Within harmonic transition-state theory on optB88-vdW//rev-vdW-DF2, RhH(PF₃)₄* dissociation to Rh(PF₃)₄* + H* on PF₃/Rh(111) with 1.9 PF₃ species/nm² (1.57 nm² of surface per periodic cell) (remark: the same calculation in rev-vdW-DF2 missed its lab check on clean surfaces' barriers; may be too fast, as any rise to the separated fragments isn't counted) is found to have a log10 of the forward rate constant in s⁻¹ (200 °C) of 12.0, a log10 of the forward rate constant in s⁻¹ (300 °C) of 12.2, a log10 of the forward rate constant in s⁻¹ (400 °C) of 12.4 and a log10 of the reaction probability per collision from the gas (300 °C, if the layer doesn't block it) of 0.0.
An In atom (bonded to 6 O; 3.50 Å from the defect) at an O vacancy holding one H (charge +1; as H on metal; the missing O was bonded to 3 In and 1 Ga; nearest metals Ga at 1.9 Å, In at 2.2 Å, In at 2.3 Å, In at 2.7 Å and Zn at 3.0 Å) in amorphous In-Ga-Zn oxide (In:Ga:Zn = 3:1:2) was studied in HSE06 on r2SCAN geometries (remark: such values missed their lab check, which had only other elements; a learned potential made the glass), where its quadrupole coupling C_Q of ¹¹⁵In equals 199 MHz.
HfCl₄ + BBr₃ → HfBrCl₃ + BBr₂Cl (gas-phase ligand exchange) was studied in CCSD(T)//ωB97X-D3(BJ) (remark: not checked against measurements), where its reaction enthalpy at 298 K equals -8.7 kJ/mol.
Within hybrid DFT (HSE06), tantalum in an interstitial position in alpha-aluminum(III) oxide (R-3c, #167) (M_tot = 1 μ_B at q = 0, M_tot = 2 μ_B at q = -1, metastable state at q = 0) (remark: one charge is never the lowest (negative U); the spin is unsure; one vibration describes it poorly; from an extrapolated curve; such barriers missed their lab check, and real ones can be far lower) is found to have a classical capture barrier from the configuration-coordinate curves (electron capture at charge 0) of 0.52 eV and a Marcus capture barrier (electron capture at charge 0) of 0.25 eV.
A C atom (in C8H19N2OW; bonded to 3 H and C; one of 6 alike) of the adsorbed product of the step O-W(NtBu)2(NMe2)* + H2O → O-W(NtBu)2(OH)* + HNMe2 (earlier: W(NtBu)2(NMe2)2 binds at O-H and loses NMe2 as HNMe2) on amorphous InGaZnO₄ with 6.9 OH groups/nm² (surface concentration Γ = 0.86 nm⁻²) was studied in r2SCAN+rVV10 (remark: one small patch, and a learned potential made the glass; the surface is metastable, as it has a lower form; the product may have lower forms), where its bond length C-H equals 1.09 Å, its bond length C-C equals 1.53 Å and its height above the adsorbate-free surface's top heavy atom equals 2.4 Å.
Within optB88-vdW on rev-vdW-DF2 geometries, an ordered monolayer of the phosphonic acid C8H19O3P (R-PO(OH)2 → RPO3* + H2, R = octyl) on bare (111)-oriented platinum surface (molecules packed at 3.75 per nm², 1 to a cell) (remark: not checked against measurements; noisy by about 0.05 eV) is found to have a work function of the uncoated surface of 6.00 eV.
Cu substituted at the W position in non-crystalline W₃₉Si₂₃N₃₈ (sample mean, one value per site) was studied in RPBE on r2SCAN geometries (remark: not checked against measurements; a learned potential made the glass; some hops differ from the host atom's; only 2 sites gave a value; sites were chosen for an easy hop of the host's atom), where its binding energy to a neighbouring W vacancy (positive if they attract) equals 0.51 eV and its activation energy of the vacancy hop relative to W's own (barrier difference less binding) equals -0.91 eV.
adsorbed Al(CH₃)₂ on the aluminum-terminated (110) surface of Al₃Ti already bearing 3.6 N(CH₃)₂ per square nanometer (1.4 nm² of surface per periodic cell) was studied in rev-vdW-DF2 (remark: the layer rearranges into a higher form than its reference, and a lower one may exist; an adsorbed state may be short-lived), where its shortest bond from adsorbate Al to surface Al equals 2.64 Å, its shortest bond from adsorbate Al to surface Ti equals 2.88 Å, its shortest bond from adsorbate C to surface Al equals 2.30 Å, its longest Al-C bond length within the adsorbate equals 2.16 Å and its longest C-H bond length within the adsorbate equals 1.11 Å.
Within RPBE ΔSCF on r2SCAN+rVV10 geometries, a surface Co atom (bonded to 9 Co, and to Cl of the adsorbate; level with the adsorbate-free surface's top heavy atom; one of 11 alike) beside reacted SnCl4 (split into Sn (on Co) and 4 × Cl (on Co)) on bare (0001)-oriented cobalt surface (surface concentration Γ = 1.19 nm⁻²) (remark: its lab check passed, but had no case like this; its calibration, in a metal, may not carry over; other products may be lower; about the mean of a spin-split line) is found to have a core-level Co 2p3/2 binding energy (from the Fermi level, calibrated to one measured line) of 778.08 eV.
Within rev-vdW-DF2, Ti(CH3CH(CH3)O)4 adsorbed on Si-terminated C54-TiSi2(111) precovered with 4.4 I per nm² (1.82 nm² of surface per periodic cell) (remark: this method missed its lab check on clean surfaces) is found to have an adsorption energy (negative if bound) of -0.76 eV.
tetragonal (P42/nmc) ZrO2 with uncompensated vacancies on 1.56% of the O sites (clamped to the polar phase's (111) plane at +2% biaxial strain, in its own lowest orientation, Zr32O63 cell) was studied in r2SCAN+rVV10 (remark: this method missed its lab check), where its energy relative to the polar Pca21 film equals 17.8 meV per formula unit.
Within PBEsol (partly with r2SCAN force constants) + T-matrix, silicon in an interstitial position in zinc-blende indium monoarsenide (F-43m, #216) (in the q = +2 charge state) (remark: not checked against measurements; the defect's scattering is probably a little low; a charged defect's resonance can depend on the cell's size; the host's gap nearly or wholly closes in this functional) is found to have a lowest resonant phonon-scattering frequency (sharp or broad, from the scattering phase shifts) of 2.2 THz.
Within LDA + Kubo-Greenwood on PBEsol geometries, zinc atoms randomly occupying iridium lattice sites in Ir (iridium) (Fm-3m, #225) (mean over directions with stationary atoms, 5.8 defects for every 100 sites of the host lattice) is found to have a residual resistivity of 23.2 μΩ cm and a residual resistivity per defect concentration of 4.0 μΩ cm per % of sites.
one adsorbed Ge atom on an Hf(0001) substrate was studied in DFT-PBEsol, where its distance to the nearest Hf atom (at its lowest site) equals 2.68 Å, its height above the clean surface's outermost atom (at its lowest site) equals 1.94 Å, its magnitude of its Hirshfeld spin moment (at its lowest site) equals 0.00 μB and its energy in the hcp hollow less that in the fcc hollow equals -0.160 eV.
Within B2GP-PLYP-D3(BJ)//ωB97X-D3(BJ), the gas-phase dissociative electron attachment e⁻ + MgCp(NHtBu) → Mg(NHtBu) + Cp⁻ (remark: not checked against measurements) is found to have a thermochemical threshold energy at 0 K of 1.77 eV.
CH₃N(CH₂)CH₂CH₂N* → CH₂N(CH₂)CH₂CH₂N* + H* on the Al-terminated Ni₂Al₃(10-11) surface was studied in rev-vdW-DF2 (remark: not checked against measurements), where its reaction energy (each species adsorbed separately) equals -0.16 eV.
An N atom (in C6H18AlN3; bonded to 2 C and Al; one of 2 alike) of reacted Al(NMe2)3 (turned into C6H18AlClN3 (with Cl from the slab, on Si)) on Si(100)-(2×1), with one Cl on each dimer atom (coverage 0.85 per nm²) was studied in r2SCAN+rVV10 (remark: other products may be lower), where its shortest bond length N-C equals 1.44 Å, its longest bond length N-C equals 1.45 Å, its bond length N-Al equals 1.79 Å and its height above the adsorbate-free surface's top heavy atom equals 2.3 Å.
Within DFT (r2SCAN), an In atom (bonded to 5 O; to 7 O without the defect; 2.69 Å from the defect) at an O vacancy (charge +2; the missing O was bonded to 4 In; nearest metals In at 2.2 Å, In at 2.4 Å, In at 2.7 Å, In at 2.7 Å and In at 3.3 Å) in non-crystalline In-Ga oxide of metal composition In:Ga = 3:1 (remark: such values missed their lab check, which had only other elements; a learned potential made the glass; includes a lasting rearrangement of the glass) is found to have a quadrupole coupling C_Q of ¹¹⁵In of 153 MHz and a field-gradient asymmetry η of 0.79.
Within LAK on r2SCAN geometries, the nearest metal to an H on metal at an O vacancy holding two H (charge +2) in amorphous multicomponent oxide with In, Ga and Zn cations in a mole ratio of 3:2:1 (remark: such values missed their lab check; a learned potential made the glass) is found to have a size of the quadrupole coupling C_Q of ⁷¹Ga (mean over 4 sites where that is Ga) of 22.0 MHz, a size of the quadrupole coupling C_Q of ⁷¹Ga (lowest of 4 sites where that is Ga) of 16.6 MHz, a size of the quadrupole coupling C_Q of ⁷¹Ga (highest of 4 sites where that is Ga) of 33.2 MHz and a scatter (1σ) of the size of the quadrupole coupling C_Q of ⁷¹Ga (over 4 sites where that is Ga) of 7.6 MHz.
The etch step (*O)2SiF2 + CF3(g) → (*O)SiF2(CF3) + *O• (CF3• breaking the Si-O back bond, from the Si side) on α-quartz SiO₂ (0001), 9.7 F/nm² (simulation cell with a 1.44 nm² cross-section parallel to the surface) was studied in transition-state theory on ωB97M-V//r2SCAN+rVV10 (remark: r2SCAN+rVV10 missed its lab check on barriers; semilocal DFT tends to lower or remove radicals' barriers), where its log10 of the rate of crossing the barrier in s⁻¹ (from the gas at 1 Torr, per free site, 25 °C) equals -44.1, its log10 of the rate of crossing the barrier in s⁻¹ (from the gas at 1 Torr, per free site, 250 °C) equals -24.6, its log10 of the rate of crossing the barrier in s⁻¹ (from the gas at 1 Torr, per free site, 600 °C) equals -14.0, its log10 of the rate constant of crossing the barrier in s⁻¹ (from the adsorbed state, 25 °C) equals -36.0 and its log10 of the rate constant of crossing the barrier in s⁻¹ (from the adsorbed state, 250 °C) equals -15.7.
Within DFT (r2SCAN), an N vacancy near the Si₃N₄/Al₀.₂₅Ga₀.₇₅N interface, polar faces of Al₀.₂₅Ga₀.₇₅N (1.5 Å into the amorphous Si3N4 from interface 1, the metal face, (0001), of Al0.25Ga0.75N against Si3N4, at a site bonded to 1 Ga + 2 Si, Fermi level at the VBM of Al0.25Ga0.75N, against N2 molecules) (remark: one site in one model; the defect moves or rebonds away from this site; not converged with the cell's size; not checked against measurements) is found to have a formation energy (charge +1) of 0.43 eV, a formation energy (charge 0) of 2.50 eV and a formation energy (charge -1) of 4.11 eV.
an In dangling bond (backed by two As and one O) near the interface of Al2O3 on In-terminated InAs(001) (0.7 Å into the InAs from interface 2, the lower cation-terminated (001) face of InAs against Al2O3, total charge +1, reaction: In-H + H in a bond of the channel → bare In + H2) was studied in HISS (remark: one path at one site in one model; not checked against measurements), where its energy of the initial state relative to the neutral dangling bond alone, H2 in the gas and a hole at the valence edge of InAs equals -0.18 eV, its energy of the transition state relative to the neutral dangling bond alone, H2 in the gas and a hole at the valence edge of InAs equals 0.67 eV and its energy of the final state relative to the neutral dangling bond alone, H2 in the gas and a hole at the valence edge of InAs equals -0.94 eV.
Within DFT-PBEsol, interstitial iron diffusion in rhombohedral lanthanum aluminium oxide (path: the lowest for long-range travel along one line, charge +3) (remark: not checked against measurements) is found to have a migration barrier of 2.02 eV.
Within LAK on r2SCAN geometries, a Ga atom (with a share of the trapped electrons; neighbours O at 1.91, 1.92 and 1.95 Å; nearest metal In at 2.82 Å; 2.52 Å from the defect) at an O vacancy holding one H (charge -1; as H on metal; the missing O was bonded to 2 In, 1 Ga and 1 Zn; nearest metals Zn at 2.0 Å, In at 2.2 Å, In at 2.3 Å, Ga at 2.5 Å and Ga at 3.3 Å) in amorphous multicomponent oxide with In, Ga and Zn cations in a mole ratio of 4:1:1 (remark: such values missed their lab check; a learned potential made the glass; it may ionize in a larger cell; metals trap two of the electrons, and in HSE06 such forms are almost never as stable as charge +1; the sign means little, as η is near 1) is found to have a quadrupole coupling C_Q of ⁷¹Ga of 14.1 MHz and a field-gradient asymmetry η of 0.92.